First-principles data

Compound & Space group & Method & Remark & Formation energy [eV per atom] \\
\hline
CaGa$_4$O$_7$ & #15 & SOGGA11 & doubtful: it includes the strain energy of another functional's geometry & -1.74 \\
Ru$_2$Te$_3$ & #148 & BEEF-vdW & - & -0.08 \\
Ti3In & I4/mmm & MACE-MPA-0 (machine-learned potential) & - & -0.13 \\
Cd$_3$Zn$_2$Se$_5$ & #8 & PET-MAD-S 1.6 (machine-learned potential) & - & -0.80 \\